Calculated properties

At the TASK level, V_O near the a-SiO₂/β-Ga₂O₃(010) interface (0.8 Å into the β-Ga2O3 from interface 1, at a site bonded to 2 Ga + 1 Si) (remark: one site in one model; shallow levels aren't counted; includes a wider rearrangement of the stack) shows a stable charge with the Fermi level at the VBM of β-Ga₂O₃ of 2 e and a favored defect charge state with the Fermi level at E_C of β-Ga₂O₃ of 0.00 e.